Computed values

CsCl-type LiAg (#221) by PBEsol -> compression modulus 52 GPa
Al3BN2P2 (#115), under uniaxial strain of +2.4% in the [001] direction by PBEsol -> compression modulus 146 GPa
Pt3Au (#221) by PBEsol -> compression modulus 258 GPa
Na (#194) by PBE -> compression modulus 9 GPa; vs measured: Na (Im-3m): bulk modulus 6.2 GPa (298 K, isothermal)
AlB2P2As (I-4m2) by r2SCAN+D4 -> compression modulus 128 GPa
WNbCSi (#25) by PBEsol -> compression modulus 239 GPa
rock-salt RbI (#225) by LDA -> compression modulus 14 GPa; vs measured: bulk modulus 10.5 GPa (NaCl structure, 298 K, adiabatic)
BGaAs2 (#115) by PBEsol -> compression modulus 96 GPa
ordered CsI0.25Br0.75 (#229) by PET-OMAD-S (machine-learned potential) -> compression modulus 14 GPa
Pt by PBEsol -> compression modulus 293 GPa; vs measured: bulk modulus 277 GPa (isothermal)
ordered Nb0.5Ta0.5Mo (#65) by r2SCAN -> compression modulus 229 GPa
ordered BeTe0.5S0.5 (#115) by PET-OMAD-S (machine-learned potential) -> compression modulus 72 GPa
AgCuAl2 (P3m1) by PET-MAD-S 1.6 (machine-learned potential) -> compression modulus 98 GPa
TaSi2C3 (#156) by PBEsol -> compression modulus 214 GPa
ZnSiN2 (#166), under uniaxial strain of +3% in the [1-100] direction by PBEsol -> compression modulus 232 GPa
ordered CdTe0.75Se0.25 (#215) by PET-OMAD-S (machine-learned potential) -> compression modulus 43 GPa
TiV2B6 (R-3m) by LDA -> compression modulus 301 GPa
HfV2NbN4 (#187) by PET-OMAD-S (machine-learned potential) -> compression modulus 292 GPa
TiNi2Ga (#225), at the lattice parameters of TiNi2Sn by LDA -> compression modulus 119 GPa
Y2ScAlN4 (#166) by PET-OMAD-S (machine-learned potential) -> compression modulus 184 GPa
TiTaSi2 (P4/mmm) by PBEsol -> compression modulus 147 GPa
LiCoTe2 (#166) by PBEsol -> compression modulus 45 GPa
CdCuSi (#194) by PBEsol -> compression modulus 90 GPa
In2AsN (#115) by PET-OMAD-S (machine-learned potential) -> compression modulus 82 GPa
NaCl-type CsF, external pressure of 2 GPa by PBE -> compression modulus 31 GPa; vs measured: CsF (NaCl structure, Fm-3m) at ambient pressure: bulk modulus 23.5 GPa (298 K, adiabatic)
pyrite-type RuS2 by PET-OMAD-S (machine-learned potential) -> compression modulus 173 GPa
ordered Mg0.75Zn0.25Te (#215) by PET-OMAD-S (machine-learned potential) -> compression modulus 37 GPa
ilmenite CdSnO3 (R-3) by PET-OMAD-S (machine-learned potential) -> compression modulus 139 GPa; vs measured: CdSnO3 (phase not stated): bulk modulus 185 GPa
BaAuSb (#194) by PET-OMAD-S (machine-learned potential) -> compression modulus 49 GPa
YSeH (#187), under uniaxial strain of +1.6% in the [11-20] direction by PBEsol -> compression modulus 87 GPa
L12 Ni3Ge by PBEsol -> compression modulus 217 GPa
rock-salt LiBr (Fm-3m) by PBEsol -> compression modulus 29 GPa; vs measured: bulk modulus 24.7 GPa